Task: estimate the r2SCAN+rVV10 result for Cl-adsorbed diamond(100) (θ = 11.9 Cl/nm², clean starting surface: 2×1, symmetric dimers) (surface area of 1.01 nm² per cell) (remark: from a provisional projection; r2SCAN+rVV10's magnetism here may be an artefact).
Answer: mean ICOHP for Cl-C pairs where the added Cl binds to 1 C -8.62 eV and ⟨ICOBI⟩(Cl–C), added Cl, CN_C = 1 0.99